First-principles data

- NiIr2 in P-3m1: HSE06 calculated E_gap 0.0 eV